Relaxed structures from a DFT study of these cases:
- a Ga dangling bond (backed by three N) with added S near the interface of Si3N4 on the polar faces of GaN
- a Ga dangling bond (backed by three N) near the interface of Si3N4 on the polar faces of GaN

They can include metastable forms and reference structures, such as a clean host or a free molecule. Learned potentials proposed many of the starting structures, and made any amorphous part.

A periodic cell (Ga75H20N146SSi50, charge +3), relaxed in r2SCAN:
292
Lattice="11.4786 0 0 -0.4415 11.4701 0 -0.2932 -0.2245 23.9293" pbc="T T T"
H 7.196 10.317 0.033
N 10.155 1.227 0.453
N 0.027 6.628 0.533
N 9.171 4.393 0.674
N 6.123 4.973 0.734
N 6.987 1.961 0.777
N 3.843 2.72 0.828
N 0.757 3.566 0.836
N 2.164 8.862 0.817
N 10.533 9.639 0.769
N 4.294 11.098 0.796
N 1.68 0.45 0.889
N 3.047 5.778 0.892
N 8.294 7.355 0.917
N 5.258 8.081 0.88
N 7.406 10.407 1.015
Ga 8.724 2.501 1.264
Ga 10.12 7.844 1.34
Ga 9.222 10.967 1.321
Ga 0.374 1.698 1.38
Ga 5.697 3.173 1.411
Ga 10.936 4.877 1.415
Ga 7.84 5.562 1.447
Ga 4.767 6.269 1.401
Ga 1.76 7.047 1.366
Ga 0.829 10.17 1.379
Ga 6.528 0.279 1.468
Ga 3.388 0.914 1.473
Ga 2.572 4.068 1.467
Ga 3.912 9.336 1.496
Ga 6.993 8.614 1.559
N 0.348 1.75 3.338
N 8.786 2.513 3.264
N 10.959 4.841 3.328
N 1.687 7.097 3.337
N 10.1 7.855 3.296
N 0.81 10.137 3.345
N 9.212 10.945 3.289
N 6.526 0.209 3.407
N 3.466 0.96 3.407
N 5.649 3.268 3.36
N 2.565 4.014 3.399
N 7.865 5.557 3.364
N 4.805 6.323 3.363
N 3.903 9.373 3.407
N 6.994 8.62 3.457
Ga 1.674 0.46 3.992
Ga 10.077 1.243 3.987
Ga 7.006 2.008 3.967
Ga 3.898 2.747 4.029
Ga 0.793 3.525 3.993
Ga 9.201 4.279 3.975
Ga 6.097 5.04 4.012
Ga 3.019 5.819 3.982
Ga -0.062 6.611 4.006
Ga 8.344 7.343 4.005
Ga 2.118 8.872 4.012
Ga 10.52 9.654 3.964
Ga 7.449 10.433 4.003
Ga 5.224 8.092 4.05
Ga 4.339 11.164 4.057
N 10.083 1.24 5.944
N 6.999 2.006 5.929
N 0.803 3.529 5.943
N 9.208 4.292 5.923
N 3.015 5.821 5.939
N -0.072 6.599 5.949
N 8.336 7.359 5.944
N 10.52 9.661 5.919
N 1.68 0.472 5.957
N 3.894 2.759 5.976
N 6.105 5.05 5.951
N 5.219 8.109 5.981
N 2.123 8.889 5.955
N 7.447 10.429 5.951
N 4.335 11.175 5.998
Ga 7.877 5.571 6.55
Ga 6.557 0.225 6.586
Ga 3.439 0.98 6.613
Ga 0.367 1.751 6.603
Ga 8.757 2.512 6.575
Ga 5.668 3.263 6.584
Ga 2.568 4.042 6.59
Ga 10.971 4.808 6.577
Ga 4.777 6.317 6.591
Ga 1.703 7.101 6.581
Ga 10.094 7.892 6.583
Ga 6.998 8.638 6.562
Ga 3.886 9.382 6.598
Ga 0.798 10.159 6.599
Ga 9.21 10.927 6.593
N 8.752 2.523 8.529
N 5.66 3.262 8.542
N 10.987 4.816 8.532
N 7.871 5.59 8.488
N 4.78 6.314 8.54
N 1.711 7.111 8.525
N 10.099 7.922 8.535
N 6.99 8.649 8.509
N 3.884 9.376 8.543
N 6.547 0.219 8.551
N 3.439 0.986 8.58
N 0.376 1.757 8.574
N 2.571 4.042 8.554
N 0.805 10.159 8.568
N 9.21 10.933 8.555
Ga 9.198 4.329 9.107
Ga 6.123 5.048 9.137
Ga -0.062 6.627 9.121
Ga 8.326 7.377 9.105
Ga 5.231 8.107 9.125
Ga 4.326 11.155 9.14
Ga 1.673 0.457 9.223
Ga 10.077 1.252 9.172
Ga 6.992 2.003 9.168
Ga 3.892 2.779 9.188
Ga 0.823 3.54 9.221
Ga 3.007 5.827 9.182
Ga 2.124 8.88 9.201
Ga 7.443 10.417 9.162
Ga 10.533 9.694 9.252
N 9.19 4.378 11.034
N -0.063 6.671 11.047
N 8.336 7.409 11.027
N 10.059 1.274 11.118
N 6.132 5.024 11.096
N 3.003 5.832 11.137
N 5.244 8.085 11.071
N 7.432 10.422 11.139
N 4.296 11.115 11.1
N 1.672 0.438 11.209
N 6.994 1.992 11.15
N 3.893 2.777 11.183
N 0.823 3.558 11.231
N 2.135 8.864 11.174
N 10.538 9.762 11.293
Ga 10.952 4.905 11.627
Ga 6.497 0.184 11.683
Ga 3.442 0.965 11.667
Ga 8.781 2.603 11.669
Ga 5.681 3.262 11.736
Ga 7.866 5.658 11.696
Ga 4.794 6.295 11.681
Ga 10.081 7.922 11.719
Ga 7 8.622 11.693
Ga 3.919 9.303 11.725
Ga 0.337 1.745 11.829
Ga 1.669 7.079 11.799
Ga 9.13 11.028 11.828
Ga 2.593 4.088 11.894
Ga 0.888 10.12 11.964
H 0.236 1.542 13.371
N 8.99 3 13.523
N 6.218 0.071 13.558
N 10.78 5.26 13.561
N 8.064 5.819 13.622
N 5.008 6.179 13.59
N 9.992 7.867 13.629
N 6.987 8.351 13.601
N 1.406 7.144 13.741
N 4.035 8.738 13.747
N 2.967 4.342 13.79
N 9.069 0.035 13.935
N 5.655 3.253 13.861
S 3.668 0.799 13.999
H 6.612 3.583 14.046
H -0.042 4.579 13.972
N 1.458 9.803 13.984
Si 9.152 4.627 14.061
Si 8.397 7.46 14.144
H 4.222 9.68 14.119
Si 5.495 7.683 14.183
Si 4.581 4.723 14.321
Si -0.23 6.874 14.259
H 0.425 2.701 14.427
Si 5.707 1.468 14.502
Si 2.367 8.365 14.488
H 9.366 10.993 14.462
Si 8.891 1.765 14.668
Si 7.031 11.212 14.664
N 0.512 3.465 15.105
Si 2.105 4.021 15.218
N 7.322 1.442 15.267
Si 0.765 10.581 15.277
N 1.318 0.813 15.542
N 9.2 4.376 15.731
N 3.212 2.792 15.826
N 10.565 10.599 15.768
N 10.059 1.88 15.943
N 5.695 7.691 15.9
N 8.479 7.866 15.869
N -0.377 6.814 16.018
N 6.645 10.212 15.976
N 4.718 4.829 16.07
Si 2.817 1.23 16.206
Si 10.6 3.501 16.162
N 2.8 8.074 16.182
H 9.029 5.161 16.344
Si 11.228 0.773 16.363
N 4.986 0.853 16.391
N 1.96 5.291 16.417
Si 7.06 8.588 16.458
Si 4.437 3.343 16.863
Si 9.816 7.593 16.913
Si 4.377 7.953 16.894
N 1.267 10.057 16.909
H 6.433 2.075 17.043
Si 5.421 10.837 17.07
Si 3.461 5.416 17.212
Si 0.491 5.774 17.164
N 5.446 1.939 17.349
Si -0.379 10.183 17.37
N 4.253 9.624 17.492
N 11.082 4.211 17.612
Si 2.502 9.196 17.605
H 6.828 6.056 17.815
N 2.5 1.377 17.877
N 10.312 8.891 18.004
N -0.183 0.3 18.065
N 9.416 6.432 18.094
N 4.09 6.709 18.099
N 3.547 3.966 18.174
N 7.077 8.769 18.177
N 6.94 0.118 18.289
H 1.917 0.653 18.277
N 0.608 6.743 18.604
H 8.748 2.116 18.698
Si 7.942 5.987 18.776
Si 2.672 2.705 18.932
Si 7.427 10.315 18.975
Si 10.069 3.869 19.051
N 9.646 2.191 19.167
Si 5.905 1.121 19.278
N 8.359 4.411 19.295
N 2.123 8.847 19.338
Si 10.573 6.496 19.392
Si 10.352 0.669 19.493
N 9.004 10.635 19.592
Si 6.508 8.091 19.745
Si 10.13 9.261 19.709
Si 4.281 6.268 19.83
Si 1.615 7.254 19.945
N 4.967 -0.159 19.994
N 3.866 2.215 20.044
N 1.339 3.013 19.988
N 5.429 4.884 20.125
N 10.943 4.952 20.079
N 6.394 2.49 20.198
N 2.579 5.836 20.249
N 7.502 6.82 20.248
N 4.894 7.894 20.295
Si 7.126 4.047 20.403
N 9.902 7.734 20.355
N 6.648 9.704 20.369
N 2.138 0.294 20.495
Si 1.136 4.639 20.622
Si 1.722 10.035 20.606
Si 4.883 3.353 20.698
N -0.012 9.852 20.657
Si 3.761 0.689 20.811
Si 4.774 9.654 20.872
Si 1.133 1.57 21.07
N 10.999 0.908 21.171
H -0.37 10.67 21.168
Si 8.694 7.327 21.496
H 0.196 8.207 21.54
N 0.725 7.334 21.561
N 3.129 9.848 21.709
Si 7.268 10.05 21.967
N 7.362 4.245 22.139
N 8.359 0.254 22.178
N 0.79 4.806 22.328
N 4.518 3.602 22.358
N 9.549 5.981 22.358
N 8.203 8.694 22.35
N 5.523 10.104 22.442
N 4.085 0.919 22.468
Si 9.801 1.237 22.536
N 10.127 3.01 22.52
H 5.5 6.083 22.516
H 7.584 0.761 22.629
N 1.679 2.268 22.55
Si -0.159 6.215 22.654
Si 8.968 4.36 22.833
Si 5.789 4.691 22.918
Si 3.436 2.387 23.044
Si 0.376 3.33 23.048
Si 4.05 10.81 22.989
H 1.934 8.632 23.725
H 10.164 9.395 23.678
H 7.942 7.305 23.839
H 5.009 7.922 23.791

A periodic cell (Ga75H20N146SSi50, charge +3), relaxed in r2SCAN:
292
Lattice="11.4786 0 0 -0.4415 11.4701 0 -0.2932 -0.2245 23.9293" pbc="T T T"
H 7.218 10.319 0.017
N 10.156 1.233 0.444
N 0.031 6.637 0.539
N 9.183 4.407 0.686
N 6.989 1.974 0.801
N 3.84 2.72 0.847
N 0.756 3.572 0.843
N 6.133 4.992 0.767
N 2.167 8.865 0.816
N 10.535 9.643 0.766
N 4.302 11.095 0.787
N 1.682 0.452 0.893
N 3.05 5.781 0.903
N 8.3 7.362 0.916
N 5.261 8.086 0.881
N 7.411 10.41 1.003
Ga 8.735 2.508 1.254
Ga 10.124 7.85 1.34
Ga 9.224 10.973 1.311
Ga 0.375 1.701 1.372
Ga 5.693 3.185 1.414
Ga 10.943 4.886 1.422
Ga 4.769 6.278 1.41
Ga 1.764 7.051 1.367
Ga 0.831 10.172 1.374
Ga 6.531 0.278 1.453
Ga 3.395 0.91 1.467
Ga 2.572 4.07 1.471
Ga 7.851 5.572 1.459
Ga 3.917 9.341 1.491
Ga 6.996 8.621 1.551
N 0.349 1.75 3.335
N 8.792 2.514 3.261
N 10.962 4.843 3.335
N 1.688 7.098 3.34
N 10.101 7.856 3.299
N 0.811 10.134 3.343
N 9.214 10.944 3.285
N 6.53 0.206 3.398
N 3.469 0.956 3.407
N 5.653 3.27 3.368
N 2.566 4.015 3.406
N 7.872 5.561 3.374
N 4.806 6.327 3.372
N 3.906 9.372 3.405
N 6.997 8.62 3.454
Ga 1.675 0.458 3.981
Ga 10.078 1.24 3.982
Ga 7.012 2.004 3.952
Ga 3.901 2.745 4.021
Ga 0.792 3.523 3.988
Ga 9.204 4.278 3.975
Ga 6.102 5.044 4.008
Ga 3.02 5.821 3.979
Ga -0.061 6.614 4.008
Ga 8.347 7.346 4.009
Ga 5.227 8.095 4.05
Ga 2.12 8.873 4.008
Ga 10.521 9.655 3.961
Ga 7.453 10.432 3.998
Ga 4.345 11.162 4.049
N 10.082 1.23 5.941
N 7.007 1.996 5.919
N 0.801 3.522 5.94
N 9.208 4.285 5.925
N 6.11 5.052 5.948
N 3.016 5.821 5.939
N 8.337 7.357 5.95
N 10.519 9.657 5.919
N 7.448 10.422 5.95
N 1.679 0.465 5.95
N 3.898 2.756 5.974
N -0.072 6.596 5.953
N 5.221 8.105 5.984
N 2.124 8.884 5.955
N 4.339 11.167 5.992
Ga 7.882 5.568 6.55
Ga 6.56 0.218 6.58
Ga 3.44 0.97 6.591
Ga 0.364 1.742 6.591
Ga 8.761 2.504 6.571
Ga 5.684 3.261 6.556
Ga 2.565 4.042 6.568
Ga 10.969 4.804 6.574
Ga 4.779 6.313 6.587
Ga 1.703 7.098 6.58
Ga 10.095 7.89 6.587
Ga 6.998 8.635 6.568
Ga 3.888 9.377 6.595
Ga 0.796 10.152 6.592
Ga 9.208 10.918 6.597
N 6.545 0.207 8.548
N 8.758 2.509 8.526
N 5.688 3.262 8.511
N 2.564 4.041 8.537
N 10.983 4.805 8.53
N 7.879 5.581 8.491
N 4.779 6.302 8.542
N 1.709 7.103 8.528
N 10.101 7.915 8.54
N 6.986 8.639 8.518
N 3.883 9.366 8.543
N 3.438 0.977 8.563
N 0.368 1.742 8.564
N 0.801 10.146 8.563
N 9.203 10.917 8.564
Ga 3.917 2.785 9.092
Ga 9.198 4.311 9.112
Ga 6.131 5.044 9.133
Ga -0.064 6.615 9.122
Ga 8.329 7.369 9.109
Ga 5.228 8.095 9.131
Ga 4.327 11.145 9.129
Ga 1.666 0.444 9.198
Ga 10.072 1.234 9.178
Ga 6.999 1.989 9.161
Ga 0.812 3.521 9.193
Ga 3.005 5.823 9.17
Ga 2.123 8.874 9.203
Ga 7.434 10.406 9.181
Ga 10.532 9.685 9.265
N 9.196 4.346 11.043
N -0.067 6.647 11.047
N 8.337 7.394 11.029
N 10.056 1.246 11.126
N 7.003 1.972 11.139
N 3.949 2.811 11.063
N 6.145 5.025 11.099
N 5.226 8.061 11.078
N 4.27 11.116 11.101
N 1.675 0.426 11.19
N 0.822 3.524 11.215
N 2.995 5.817 11.151
N 2.133 8.848 11.171
N 7.403 10.408 11.162
N 10.541 9.752 11.311
Ga 3.444 1.009 11.536
Ga 10.954 4.881 11.629
Ga 6.47 0.185 11.722
Ga 8.783 2.571 11.691
Ga 5.725 3.257 11.725
Ga 2.606 4.047 11.744
Ga 7.885 5.641 11.702
Ga 4.792 6.267 11.694
Ga 10.081 7.909 11.723
Ga 6.986 8.594 11.698
Ga 3.912 9.293 11.743
Ga 0.333 1.708 11.829
Ga 1.654 7.074 11.803
Ga 9.111 11.004 11.854
Ga 0.906 10.11 11.985
H 0.239 1.497 13.375
N 6.047 0.064 13.559
N 8.953 2.939 13.553
N 10.791 5.197 13.569
N 8.064 5.757 13.632
N 4.893 6.096 13.626
N 9.986 7.808 13.623
N 6.955 8.244 13.584
N 1.415 7.099 13.741
N 4.045 8.687 13.744
S 3.354 1.952 13.761
N 3.149 3.787 13.787
N 8.99 -0.011 13.936
N 5.791 3.225 13.883
H -0.016 4.531 13.974
N 1.555 9.82 13.963
H 6.774 3.461 14.051
Si 9.155 4.566 14.073
Si 8.388 7.404 14.146
H 4.254 9.623 14.127
Si 5.464 7.613 14.199
Si -0.226 6.831 14.254
H 0.458 2.639 14.433
Si 4.772 4.611 14.399
Si 2.378 8.333 14.486
H 9.275 10.939 14.476
Si 5.614 1.408 14.595
Si 6.917 11.189 14.627
Si 8.839 1.7 14.716
N 0.558 3.392 15.123
N 7.262 1.375 15.314
Si 0.874 10.578 15.271
Si 2.153 3.85 15.374
N 1.517 0.781 15.611
N 9.215 4.328 15.743
N 10.654 10.629 15.698
N 10.105 1.831 15.915
N 5.686 7.626 15.905
N 8.464 7.843 15.853
N 6.563 10.159 15.919
N 4.673 0.489 15.977
N -0.381 6.779 16.006
N 3.302 2.733 16.079
N 4.757 4.776 16.117
Si 10.612 3.453 16.171
N 2.803 8.02 16.176
Si -0.136 0.775 16.331
Si 3.023 1.102 16.397
H 9.056 5.117 16.356
N 1.987 5.255 16.361
Si 7.034 8.574 16.438
Si 9.801 7.567 16.896
Si 4.377 7.925 16.905
N 1.283 9.997 16.903
Si 5.283 10.852 16.952
H 6.469 2.049 17.109
Si 4.609 3.336 17.086
Si 0.503 5.752 17.141
Si 3.471 5.395 17.205
Si -0.368 10.166 17.317
N 4.241 9.567 17.534
N -0.369 4.19 17.605
Si 2.506 9.145 17.619
N 5.747 2.342 17.778
H 6.825 6.012 17.835
N -0.145 0.282 18.036
N 2.575 1.299 18.024
N 10.299 8.886 17.951
N 9.412 6.405 18.084
N 4.08 6.683 18.104
N 6.874 0.093 18.194
N 3.491 3.996 18.225
N 7.083 8.745 18.152
H 1.928 0.616 18.392
H 8.769 2.117 18.645
N 0.625 6.727 18.578
Si 7.94 5.961 18.794
Si 7.385 10.327 18.896
Si 2.666 2.707 18.994
N 9.664 2.182 19.124
Si 10.082 3.861 19.058
Si 5.953 1.231 19.203
N 8.374 4.397 19.338
N 2.113 8.83 19.347
Si 10.582 6.491 19.368
Si 10.361 0.657 19.453
N 8.983 10.642 19.524
Si 6.508 8.1 19.723
Si 10.114 9.273 19.657
Si 4.288 6.259 19.841
Si 1.615 7.249 19.944
N 4.989 -0.084 19.97
N 1.295 3.006 19.997
N 3.826 2.291 20.147
N 5.435 4.87 20.149
N 10.95 4.959 20.073
N 7.512 6.837 20.245
N 2.576 5.837 20.275
N 9.905 7.741 20.319
N 4.901 7.897 20.281
N 6.644 9.725 20.328
N 6.42 2.446 20.405
Si 7.141 4.008 20.447
N 2.146 0.299 20.54
Si 1.134 4.639 20.632
N -0.021 9.862 20.611
Si 1.726 10.043 20.601
Si 3.783 0.721 20.813
Si 4.917 3.345 20.787
Si 4.791 9.711 20.823
Si 1.125 1.566 21.087
H -0.389 10.662 21.142
N 10.987 0.909 21.158
N 0.704 7.344 21.549
Si 8.702 7.347 21.481
H 0.18 8.219 21.517
N 3.147 9.86 21.689
Si 7.271 10.075 21.927
N 8.363 0.271 22.148
N 7.367 4.299 22.178
N 0.785 4.818 22.336
N 8.22 8.726 22.321
N 4.522 3.635 22.431
N 9.556 6.006 22.36
N 5.539 10.127 22.417
H 7.556 0.81 22.485
N 4.089 0.931 22.485
Si 9.797 1.247 22.515
N 10.123 3.024 22.52
H 5.493 6.114 22.549
N 1.673 2.278 22.564
Si -0.162 6.227 22.657
Si 8.973 4.386 22.844
Si 5.795 4.725 22.953
Si 4.064 10.817 22.972
Si 3.438 2.397 23.059
Si 0.372 3.34 23.054
H 1.938 8.635 23.724
H 10.162 9.397 23.675
H 7.949 7.296 23.835
H 5.008 7.921 23.79

A periodic cell (Ga75H20N146SSi50, charge +2, net moment 1 μB), relaxed in r2SCAN:
292
Lattice="11.4786 0 0 -0.4415 11.4701 0 -0.2932 -0.2245 23.9293" pbc="T T T"
H 7.209 10.311 0.018
N 10.155 1.253 0.45
N 0.032 6.647 0.543
N 9.182 4.429 0.683
N 1.681 0.446 0.831
N 6.987 1.981 0.791
N 3.842 2.726 0.839
N 0.762 3.579 0.84
N 6.124 4.994 0.765
N 2.163 8.869 0.822
N 10.531 9.648 0.776
N 4.3 11.105 0.772
N 3.049 5.785 0.903
N 8.295 7.367 0.917
N 5.258 8.09 0.885
N 7.407 10.416 1.003
Ga 8.727 2.518 1.252
Ga 10.123 7.854 1.342
Ga 9.221 10.98 1.31
Ga 6.527 0.289 1.448
Ga 0.398 1.689 1.361
Ga 5.691 3.183 1.413
Ga 10.946 4.888 1.421
Ga 4.763 6.278 1.416
Ga 1.765 7.053 1.372
Ga 0.832 10.194 1.375
Ga 3.368 0.909 1.45
Ga 2.575 4.075 1.473
Ga 7.841 5.575 1.462
Ga 3.912 9.352 1.483
Ga 6.993 8.626 1.552
N 0.344 1.741 3.333
N 8.784 2.509 3.264
N 10.956 4.834 3.337
N 1.682 7.087 3.345
N 10.093 7.845 3.303
N 0.802 10.123 3.349
N 9.206 10.939 3.287
N 6.521 0.2 3.399
N 3.462 0.948 3.399
N 5.643 3.262 3.369
N 2.561 4.004 3.407
N 7.862 5.551 3.378
N 4.8 6.317 3.378
N 3.899 9.366 3.402
N 6.99 8.612 3.456
Ga 1.669 0.448 3.978
Ga 10.075 1.236 3.978
Ga 7.002 1.998 3.955
Ga 3.891 2.731 4.023
Ga 0.788 3.51 3.989
Ga 9.197 4.269 3.978
Ga 6.091 5.03 4.017
Ga 3.013 5.807 3.983
Ga -0.067 6.602 4.01
Ga 8.338 7.335 4.011
Ga 5.217 8.085 4.048
Ga 2.111 8.863 4.007
Ga 10.515 9.646 3.96
Ga 7.443 10.426 3.997
Ga 4.332 11.157 4.048
N 10.069 1.213 5.943
N 6.99 1.98 5.926
N 0.79 3.503 5.943
N 9.196 4.265 5.931
N 3.005 5.795 5.944
N 10.505 9.633 5.921
N 1.668 0.444 5.955
N 3.884 2.731 5.976
N 6.096 5.024 5.959
N -0.082 6.572 5.957
N 8.324 7.332 5.954
N 5.209 8.081 5.983
N 2.114 8.858 5.955
N 7.436 10.402 5.951
N 4.326 11.148 5.997
Ga 6.547 0.2 6.581
Ga 3.427 0.952 6.607
Ga 0.353 1.723 6.593
Ga 8.745 2.483 6.576
Ga 5.658 3.235 6.578
Ga 2.556 4.013 6.582
Ga 10.96 4.779 6.579
Ga 7.865 5.541 6.557
Ga 4.765 6.288 6.595
Ga 1.695 7.071 6.587
Ga 10.084 7.863 6.587
Ga 6.985 8.612 6.565
Ga 3.876 9.353 6.593
Ga 0.787 10.127 6.587
Ga 9.197 10.899 6.593
N 8.735 2.479 8.536
N 5.647 3.22 8.536
N 2.55 3.999 8.544
N 10.97 4.768 8.537
N 7.857 5.542 8.5
N 4.762 6.265 8.548
N 1.698 7.06 8.535
N 10.086 7.873 8.541
N 6.971 8.605 8.514
N 3.869 9.327 8.538
N 6.536 0.18 8.55
N 3.417 0.942 8.584
N 0.349 1.714 8.567
N 0.786 10.102 8.558
N 9.193 10.889 8.563
Ga 9.184 4.28 9.119
Ga -0.074 6.575 9.127
Ga 8.31 7.332 9.105
Ga 5.211 8.056 9.133
Ga 4.316 11.105 9.123
Ga 1.636 0.402 9.194
Ga 10.056 1.209 9.179
Ga 6.972 1.966 9.177
Ga 3.877 2.748 9.175
Ga 0.809 3.491 9.215
Ga 6.105 4.999 9.15
Ga 2.99 5.77 9.198
Ga 2.111 8.831 9.203
Ga 7.423 10.371 9.168
Ga 10.516 9.643 9.252
N 8.319 7.35 11.023
N 10.033 1.218 11.138
N 9.18 4.31 11.055
N 6.112 4.956 11.109
N -0.076 6.593 11.057
N 5.215 8.016 11.078
N 4.273 11.06 11.079
N 1.609 0.357 11.178
N 6.97 1.948 11.159
N 3.865 2.737 11.16
N 0.802 3.487 11.222
N 2.981 5.739 11.157
N 2.119 8.793 11.172
N 7.404 10.363 11.152
N 10.511 9.691 11.295
Ga 3.383 0.923 11.536
Ga 10.946 4.829 11.631
Ga 6.47 0.141 11.68
Ga 8.751 2.541 11.701
Ga 7.846 5.597 11.688
Ga 4.768 6.217 11.704
Ga 10.067 7.846 11.715
Ga 6.971 8.551 11.696
Ga 3.899 9.246 11.744
Ga 0.317 1.683 11.82
Ga 5.642 3.197 11.786
Ga 1.664 7.001 11.808
Ga 9.109 10.962 11.819
Ga 2.553 4.003 11.949
Ga 0.862 10.026 11.978
H 0.269 1.546 13.385
N 6.17 0.029 13.543
N 8.976 2.928 13.569
N 10.847 5.101 13.627
N 8.098 5.748 13.593
N 4.915 6.057 13.613
N 10.017 7.74 13.617
N 6.962 8.223 13.587
N 1.44 6.993 13.74
S 3.614 0.522 13.779
N 4.021 8.64 13.751
N 5.544 3.144 13.876
N 2.831 4.094 13.882
H 0.069 4.433 13.941
N 9.041 0.009 13.983
N 1.367 9.626 13.963
H 6.5 3.449 14.092
Si 9.157 4.554 14.06
Si 8.405 7.386 14.136
Si 5.467 7.558 14.199
H 4.21 9.569 14.153
Si -0.185 6.78 14.266
Si 4.469 4.6 14.38
Si 2.34 8.257 14.478
H 9.382 11.027 14.48
Si 5.557 1.327 14.622
H 0.374 2.377 14.643
Si 8.784 1.718 14.726
Si 6.981 11.152 14.656
N 2.421 0.642 14.951
N 7.217 1.372 15.248
Si 1.076 10.682 15.196
Si 2.175 3.666 15.411
N 0.544 2.797 15.584
N 9.141 4.452 15.744
N -0.51 11.148 15.675
N 8.505 7.862 15.838
N 5.702 7.638 15.909
N 3.517 2.697 15.972
N -0.357 6.787 16.012
N 6.659 10.157 15.963
N 4.889 0.453 16.122
N 9.755 1.908 16.144
N 4.672 4.876 16.096
N 2.775 8.049 16.19
Si 10.392 3.492 16.308
H 9.052 5.314 16.268
Si 3.316 1.104 16.401
N 1.872 5.102 16.418
Si 7.068 8.558 16.449
Si 11.212 1.159 16.492
Si 9.869 7.66 16.876
Si 4.377 7.906 16.905
N 1.432 10.242 16.888
Si 5.404 10.821 17.032
H 6.495 2.115 17.085
Si 4.634 3.423 17.069
Si 3.387 5.394 17.195
Si 0.465 5.735 17.172
Si -0.229 10.433 17.287
N 4.303 9.544 17.545
Si 2.557 9.207 17.601
N 10.985 4.236 17.673
N 5.811 2.443 17.773
H 6.842 6.093 17.839
N 10.41 9.079 17.819
N 2.506 1.368 17.872
N -0.141 0.483 18.089
N 9.432 6.533 18.086
N 4.017 6.694 18.099
N 6.95 0.141 18.226
N 3.512 4.036 18.236
N 7.132 8.779 18.162
H 2.123 0.604 18.404
N 0.628 6.765 18.576
H 8.703 2.183 18.794
Si 7.965 6.056 18.791
Si 2.676 2.752 18.936
Si 7.44 10.364 18.916
Si 5.985 1.308 19.184
Si 10.036 3.923 19.153
N 9.607 2.248 19.252
N 8.362 4.489 19.349
N 2.114 8.881 19.309
Si 10.597 6.552 19.379
Si 10.347 0.74 19.539
N 9.036 10.693 19.514
Si 10.183 9.348 19.583
Si 6.526 8.14 19.73
Si 4.282 6.288 19.822
N 5.017 -0.044 19.934
Si 1.624 7.295 19.938
N 1.317 3.053 19.973
N 3.855 2.299 20.071
N 10.954 5.026 20.106
N 5.439 4.924 20.164
N 2.575 5.885 20.287
N 7.533 6.892 20.259
N 9.928 7.839 20.276
N 4.912 7.936 20.255
N 6.678 9.761 20.331
N 6.433 2.512 20.402
N 2.174 0.353 20.487
Si 7.115 4.103 20.453
Si 1.156 4.686 20.635
N 0.019 9.929 20.562
Si 1.754 10.095 20.571
Si 3.812 0.754 20.788
Si 4.907 3.383 20.752
Si 4.814 9.755 20.802
Si 1.158 1.617 21.072
H -0.36 10.701 21.124
N 11.02 0.951 21.193
Si 8.736 7.427 21.464
H 0.174 8.26 21.513
N 0.717 7.398 21.553
N 3.166 9.906 21.654
Si 7.291 10.123 21.933
N 8.379 0.323 22.129
N 7.368 4.357 22.184
N 0.801 4.857 22.341
N 9.569 6.068 22.349
N 8.251 8.788 22.33
H 7.564 0.875 22.424
N 4.511 3.66 22.403
N 5.551 10.169 22.401
N 4.101 0.963 22.462
Si 9.809 1.292 22.54
N 1.696 2.326 22.544
N 10.132 3.069 22.522
H 5.471 6.142 22.569
Si -0.147 6.265 22.654
Si 8.976 4.438 22.843
Si 5.783 4.748 22.948
Si 4.071 10.85 22.957
Si 3.442 2.422 23.05
Si 0.391 3.375 23.051
H 1.924 8.637 23.729
H 10.152 9.403 23.684
H 7.948 7.287 23.835
H 5.004 7.914 23.794
